compound & theory & hole barrier from GeO$_2$ into BaZnO$_2$ [eV] & electron barrier from BaZnO$_2$ into GeO$_2$ [eV] \\
\hline
tetragonal GeO$_2$(100) grown on BaZnO$_2$(10$\bar{1}$0), coincidence cell 2 & r2SCAN+rVV10 with HSE06 band edges & -2.38 & -2.61 \\